First-principles data

hydroxylated monoclinic HfO2(-111), with 2.3 terminal OH and 2.3 bridging OH per nm², Zr atom (bonded to 4 Cl, and to 2 O of the surface) of intact adsorbed ZrCl4, coverage 0.76 per nm² | PBEsol ΔSCF on r2SCAN+rVV10 geometries (remark: not checked against measurements; at best metastable, as a reacted form is lower; a bond of the surface opens; less sure for a transition metal in a compound) | Zr 3d5/2 binding energy shift relative to Zr bonded to 4 Cl in gas-phase ZrCl4 -2.00 eV